Calculated properties

According to r²SCAN, the (10-10) face of HfCrC (P-62m, #189) (outermost layer Hf, subsurface C) has a γ_surf of 2.2 J m⁻². According to r²SCAN, a neutral O vacancy defect (Vac_O) in Bi6SeO12 (R-3, #148) (site 18f at 0.04 0.16 0.89, O-rich) (remark: Another defect let the crystal relax to a form that is 7 meV per atom lower, so the crystal is unstable at 0 K, and these numbers are for the undistorted form) has an E_f of 0.7 eV. According to r²SCAN, a random alloy of Bi2O2Te0.375Se0.625 (I4/mmm) has an alloy mixing energy E_mix of 6.1 meV/atom, an Ω (regular solution model) of 0.130 eV per shared site, a ρ of 9.35 g/cm3 and a relative volume of mixing ΔV_mix/V_Vegard of 1.0 %. At the DD-RSH-CAM level, a N vacancy defect (Vac_N) in Ca5Si2N6 (C2/m, #12) (site 4i at 0.36 0 0.07) (remark: further charges may be stable) shows a (+3/+2) triple donor level above the valence band of 1.01 eV, a (+3/+2) triple donor level below the conduction band of 3.36 eV, a (+2/+1) double donor level above the valence band of 1.33 eV, a (+2/+1) double donor level below the conduction band of 3.03 eV, a (+1/-1) transition level above the valence band of 3.02 eV and a (+1/-1) transition level below the conduction band of 1.34 eV. At the r2SCAN with HSE06 band edges level, Sb on S's site in monoclinic NaSbS2 (C2/c) (in the growth that favours it most) shows a defect formation energy at mid-gap of 1.40 eV. According to r²SCAN, the (110) face of GdV2Al20 (Fd-3m, #227) (outermost layer a half-occupied layer of VAl, subsurface 2 Al) has a γ_surf of 1.3 J m⁻². At the r²SCAN level, a neutral Bi vacancy defect (Vac_Bi) in LaBiO4 (C2/c, #15) (Bi-rich) shows an E_f of 6.0 eV. At the PBE0 level, the Be-B pair (Be_B–B_N) in h-BN shows an Eb ((B_N-Be_B)[0] formed from B_N[0] + Be_B[0], energy cost of separating the pair) of 2.23 eV, an Eb ((B_N-Be_B)[-1] formed from B_N[0] + Be_B[-1], energy cost of separating the pair) of -0.04 eV and an Eb ((B_N-Be_B)[-2] formed from B_N[-1] + Be_B[-1], energy cost of separating the pair) of -1.03 eV.